Computed values

Q: What does PBEsol+D3 give for tetragonal Cd2SeO (P-4m2, No. 115) (remark: doubtful: the cell and its end members may not have kept one structure)?
A: The energy of mixing from CdSe and CdO in the F-43m structure is 72.97 meV/atom.